First-principles data

Within r²SCAN ΔSCF on r²SCAN+rVV10 geometries, a C atom (in C4H10AlO; bonded to 3 H and Al) of reacted AlMe2(OiPr) (split into C4H10AlO (on Ru) and CH3 (on Ru)) on clean Ru(0001) surface (coverage 0.99 per nm²) (remark: not checked against measurements; other products may be lower) is found to have a C 1s binding energy shift relative to C bonded to 3 H and Al in gas-phase dimethylaluminum isopropoxide, after adding the work function of the adsorbate-free surface of -1.25 eV, an initial-state part of the C 1s shift (relative to C bonded to 3 H and Al in gaseous AlMe2(OiPr), after adding the adsorbate-free surface's work function) of 0.73 eV and a final-state (screening) part of the C 1s shift (relative to C bonded to 3 H and Al in gaseous AlMe2(OiPr), after adding the adsorbate-free surface's work function) of -1.98 eV. Mo(CH2CHCH2)Cp(CO)2 adsorbed on Mo(110) precovered with 1.7 (Cp) per nm² (1.75 nm² cell) was studied in r²SCAN+rVV10//rev-vdW-DF2 (remark: the same calculation in rev-vdW-DF2 missed its lab check on clean surfaces; an adsorbed state may be short-lived), where its chemisorption or physisorption energy (negative if bound) equals -5.69 eV. the fragmentation of gaseous HfO(OH) into HfO and OH⁻ upon electron capture was studied in PBE0-D3(BJ)//ωB97X-D3(BJ) (remark: not checked against measurements), where its thermodynamic threshold energy at 0 K equals 3.21 eV. the reaction SiHCl* → SiCl* + H* on Si-terminated C54-TiSi2(111) was studied in harmonic transition-state theory on RPBE//rev-vdW-DF2, where its 200 °C forward rate constant, log10(k/s⁻¹) equals 5.9, its 300 °C forward rate constant, log10(k/s⁻¹) equals 7.1, its 400 °C forward rate constant, log10(k/s⁻¹) equals 8.0 and its log10(k_rev/s⁻¹) at 300 °C, per site at unit coverages equals 9.3. Cl_O in a-InGaZnO4 (cooling rate 3 K/ps) (at an O site originally bonded to Zn at 1.99 Å, In at 2.03 Å, In at 2.05 Å) was studied in HSE06 (remark: a learned potential made the glass; not checked against measurements; one site in one model; includes a lasting rearrangement of the glass), where its (-/+) charge transition level below the CBM equals -0.70 eV. Within HSE06 on r²SCAN geometries, a Ga atom (bonded to 5 O; 2.56 Å from the defect) at interstitial H (charge -1; as H on metal; nearest metals Zn at 1.6 Å, Ga at 2.6 Å, Ga at 2.7 Å, Ga at 3.1 Å and Ga at 3.1 Å) in amorphous In-Ga-Zn oxide (In:Ga:Zn = 2:3:1) (remark: such values missed their lab check; a learned potential made the glass; usually not the lowest form at this charge) is found to have a NQCC C_Q for Ga-71 of -18.0 MHz. Si–N bond cleavage by HF2⁻ at Si(NH2)2-NH in the Si(NH2)2NH(SiH2NH) ring (silicon nitride cluster model) in aqueous solution (3 further explicit waters, etchant at 1 mol/L, associative path) was studied in LC-ωPBE-D3(BJ)/SMD//B3LYP-D4 (remark: this method missed its lab check; ωB97M-V's Si-N barriers are far below those from measured etch rates), where its Gibbs free energy barrier at 25 °C (largest rise from the reactants or any preceding minimum) equals 39.2 kJ mol⁻¹ and its log10 of the per-bond transition state theory rate in s⁻¹ at 25 °C in 1 M etchant equals 5.9. The reaction O-H* + RuCpEt(CO)2 → O-RuEt(CO)2* + CpH (RuCpEt(CO)2 = dicarbonyl(cyclopentadienyl)(ethyl)ruthenium) at a full inhibitor layer of bis(dimethylamino)dimethylsilane (bound by SiMe2(NMe2)2 + H* → SiC4H12N* + C2H7N; 0.7 per nm²) on methylated amorphous SiO2 with 2.8 Si-CH3/nm² and 1.4 OH/nm² (model of SiOCH) (1.45 nm² cell, gas at 10 Pa) was studied in transition-state theory on rev-vdW-DF2//r²SCAN+rVV10 (remark: not checked against measurements; one patch of a glass that a learned potential made; the slab may have a lower form; with estimated vibrations), where its log10(net TOF / s⁻¹) at 150 °C, without competing reactions equals -16.4, its log10(net TOF / s⁻¹) at 250 °C, without competing reactions equals -13.0 and its log10(net TOF / s⁻¹) at 350 °C, without competing reactions equals -11.0. Sb(SiH3)2⁻ formation through loss of neutral SiH3 in DEA to gaseous Sb(SiH3)3 was studied in CCSD(T)//ωB97X-D3(BJ) (remark: not checked against measurements), where its thermodynamic threshold energy at 0 K equals 0.41 eV. Within PBEsol ΔSCF on r²SCAN+rVV10 geometries, an N atom (bonded to O and N, and to Rh of the surface) of intact adsorbed N2O on bare Rh(111) (coverage 1.01 per nm²) (remark: not checked against measurements; at best metastable, as a reacted form is lower) is found to have a core-level N 1s binding-energy shift (relative to N bonded to N and O in gaseous N2O, after adding the adsorbate-free surface's work function) of -6.05 eV. Within optB88-vdW//rev-vdW-DF2, Si2H6* + Br* → SiH3SiH2* + HBr* on Si-terminated tetragonal WSi2(112) (remark: not checked against measurements) is found to have an energy of reaction with all species adsorbed separately of 0.68 eV. A freestanding 1.19-nm-thick (111)-oriented thin film of wolfram (W) in #229 (13 atomic layers, 300 K, current along [1-21]) was studied in PBEsol + non-self-consistent spin-orbit coupling on rescaled r²SCAN geometries (remark: not checked against measurements), where its width-normalized ballistic conductance equals 6.99 G₀/nm, its Sharvin conductance per unit cross section GSh/A equals 0.457 ×10¹⁵ S/m², its area-normalized ballistic conductance relative to bulk equals 0.533 and its conductivity relative to bulk at the same constant relaxation time equals 0.211. Within ωB97M-V//ωB97X-D3(BJ), neutral loss of NCO on electron ionization of gaseous AlH2(NCO) (products: AlH2⁺ + NCO + 2 e⁻) (remark: not checked against measurements) is found to have a thermodynamic threshold energy at 0 K of 12.35 eV. one H2 molecule on free-standing graphene with a 21.8° tilt boundary of pentagons and heptagons (at the transition state for passing through) was studied in r²SCAN+rVV10, where its wavenumber of the guest's highest vibration in the harmonic approximation (sheet immobilised) equals 4427 1/cm, its 2nd highest harmonic normal-mode frequency of the guest with all host atoms fixed equals 2155 1/cm, its harmonic frequency of the adsorbate's 3rd highest mode (substrate held fixed) equals 1867 1/cm, its 4th highest harmonic frequency from the guest-only partial Hessian equals 1571 1/cm, its 5th highest harmonic frequency from the guest-only partial Hessian equals 1542 1/cm and its ν_imag along the path (sheet atoms frozen) equals 1213 1/cm. Within r²SCAN+rVV10, one Xe atom in amorphous sp²-bonded BN (at one cell's bottleneck, in a ring of 9 B and 9 N atoms, centred 1.52 Å from the nearest atom of the undisturbed glass, closest contact Xe to B 2.63 Å) (remark: not checked against measurements; the glass is a bond-switching model; bonds of the glass change) is found to have a permeation activation energy EP (maximum along the most favorable pathway through the glass, measured from the free gas) of 4.78 eV, a bottleneck energy of the easiest diffusion path through the glass, relative to the most stable site of 4.93 eV and a zero-point contribution to the permeation barrier of 0.02 eV. the gas-phase oxidative addition Ir(acac)(CO)2 + HI → IrH(acac)I(CO)2 (acac: acetylacetonate) was studied in transition-state theory with Eckart tunneling on r²SCAN-D4//ωB97X-D3(BJ) (remark: the same calculation in ωB97M-V missed its lab check on rates; may be far slower at low pressure), where its log10 k_HPL at 100 °C (k in cm³/molecule/s) equals -14.9, its log10 k_HPL at 200 °C (k in cm³/molecule/s) equals -14.6, its log10 k_HPL at 300 °C (k in cm³/molecule/s) equals -14.4 and its log10 k_HPL at 400 °C (k in cm³/molecule/s) equals -14.3. As on Ga's site in β-Ga2O3 in C2/m (on the 4i site with 6 O neighbours at a mean 2.00 Å) was studied in r2SCAN, where its nearest-neighbour distance dNN of As (neighbour: O), charge +2 equals 1.82 Å, its Δr(As) from the lattice site, q = +2 equals 0.03 Å, its nearest-neighbour distance dNN of As (neighbour: O), charge 0 equals 1.98 Å and its Δr(As) from the lattice site, q = 0 equals 0.06 Å. Within r2SCAN, Mg-doped wurtzite ZnO (50% of cations replaced), dopants in full columns along [0001] (stress-free, Zn24Mg24O48 cell, single domain) (remark: not checked against measurements) is found to have a piezoelectric coefficient e33 of 1.45 C/m², a piezoelectric coefficient e31 of -0.63 C/m², a piezoelectric coefficient e15 of -0.45 C/m² and an e31,f of -1.43 C/m². Within B3LYP-D4/C-PCM, the second intermediate in the aqueous oxidation of the Ge-Si bond of Ge(SiH3)(OH)2-SiH3 (a cluster model of SiGe) by HO2⁻ (2 further explicit waters, etchant at 1 mol/L, multistep oxidation; at this point: with the bond whole) is found to have a Ge–Si distance to the leaving group of 2.692 Å. Within PBE0-D3(BJ) on r²SCAN+rVV10 geometries, the reaction Si-O + NH3 → Si-NH2 + H-O of one molecule with one Si-O bond in a-Si4O5N2 (at one 1.65 Å bond picked for a low transition state, with the attacked Si bonded to 2 O and 2 N, and the leaving O to 2 Si at an angle of 91° to the bond) (remark: barely checked against measurements; a learned potential made the glass; probably about 0.2 eV too low, to judge by coupled cluster on molecules) is found to have an energy of the activated complex relative to the free gas and the bare glass of 0.15 eV and an activation energy relative to the molecule's lowest-energy state next to the bond of 0.62 eV. Within r2SCAN, a vacancy of P in zinc-blende InP in F-43m (net spin 1 μB at charge 0 and 0 μB at charge -1) (remark: one charge is never the lowest (negative U); such barriers missed their lab check, and real ones can be far lower) is found to have a ΔEb for electron capture, q = 0 (classical, from potential energy curves along the configuration coordinate) of 0.00 eV, a non-radiative electron-capture barrier by Marcus theory, starting from charge state 0 of 0.00 eV and a hole capture barrier from Marcus theory (initial charge state -1) of 0.09 eV. Within B2GP-PLYP-D3(BJ)//ωB97X-D3(BJ), gas-phase negative ion formation via e⁻ + PtOF → PtF + O⁻ (remark: not checked against measurements; a ground state's spin is unsure) is found to have a thermodynamic threshold energy at 0 K of 2.96 eV. Within harmonic transition-state theory on rev-vdW-DF2, the reaction ScCl* → Sc* + Cl* on Al/Sc-terminated Al3Sc(111) precovered with 12.1 N per nm² (1.16 nm² cell) (remark: this method missed its lab check on clean surfaces' barriers; the surface itself rearranges; the layer has a lower arrangement that the search missed; the barrier may be too high, as the path starts above the reactants' lowest state; the layer rearranges into a higher form than its reference, and a lower one may exist; may include a further rebuilding of the surface) is found to have a 200 °C forward rate constant, log10(k/s⁻¹) of -1.3, a 300 °C forward rate constant, log10(k/s⁻¹) of 1.1 and a 400 °C forward rate constant, log10(k/s⁻¹) of 2.8. Within transition-state theory on ωB97M-V//r²SCAN+rVV10, the reaction SnCl4 → SnCl3* + Cl* on amorphous HfO2 with 6.7 OH per nm² (1.19 nm² cell, gas at 10 Pa) (remark: r2SCAN+rVV10 missed its lab check on sticking probabilities; one patch of a glass that a learned potential made; the product can fall back, so it assumes a further step that takes 1 s) is found to have a log10(net TOF / s⁻¹) at 150 °C, without competing reactions of -4.9, a log10(net TOF / s⁻¹) at 250 °C, without competing reactions of -4.0, a log10(net TOF / s⁻¹) at 350 °C, without competing reactions of -3.4 and a log10(net TOF / s⁻¹) at 450 °C, without competing reactions of -3.0. Within r²SCAN+rVV10, an O atom (bonded to H and C) of gaseous butanol (BuOH) (isolated molecule) is found to have a bonded O–H distance of 0.96 Å and a bonded O–C distance of 1.43 Å. Within rev-vdW-DF2 with HSE06 band edges, Gd_Al in zinc-blende aluminium arsenide (with the pure elements as reservoirs) (remark: the guest's 4f shell is frozen; not checked against measurements) is found to have a formation energy with the Fermi level at midgap of 0.22 eV and a preferred defect charge q with the electron chemical potential at mid-gap of 0.00 e. the dissociation of adsorbed Ti(NH3)Cl4 into adsorbed Ti(NH2)Cl4 and H on the N/Ti-terminated TiN(100) surface was studied in r²SCAN+rVV10//rev-vdW-DF2 (remark: this method puts whole depositions too far uphill), where its energy of reaction with all species adsorbed separately equals 0.73 eV. gaseous Si2 (name: disilicon) was studied in ωB97M-V without VV10//ωB97X-D3(BJ) (remark: not checked against measurements), where its average static electronic dipole polarizability equals 13.1 Å³. The etch step *NH + HF(g) → F (on 1 Si) + *NH-H (HF splitting its H-F bond; once the site has reacted with 1 HF) on uncovered (10-10) surface of beta-phase Si3N4 (1.32 nm² cell) was studied in r²SCAN+rVV10 (remark: the surface is metastable, as it has a lower form), where its N-H distance at the transition state (a bond that the reaction forms) equals 1.56 Å, its scissile F–H bond length in the transition structure equals 1.00 Å and its lower limit for the imaginary reaction-coordinate frequency of the activated complex equals 453 1/cm. Within PBEsol, magnesia (MgO) in #225 (in shear on (111) along [11-2], other stresses relaxed) (remark: the same calculation in r2SCAN missed its lab check; in r2SCAN an instability sets in before the peak) is found to have a theoretical strength in shear τth (first local maximum of the Cauchy stress) of 28.0 GPa. Within ωB97M-V//ωB97X-D3(BJ), dissociative electron capture by gaseous SiBr3 to give SiBr2⁻ and atomic bromine (remark: not checked against measurements) is found to have a thermodynamic threshold energy at 0 K of 0.65 eV. An ordered monolayer of the carboxylic acid C12H25NO2 (R-COOH → RCOO* + ½ H2, R = 11-aminoundecyl) on bare Cu(111) surface (5.21 molecules per nm², 2 per cell) was studied in rev-vdW-DF2 (remark: this kind of calculation missed its lab check; such tilts were far too large), where its mean tilt angle θ of the tails relative to the surface normal equals 29.5 °.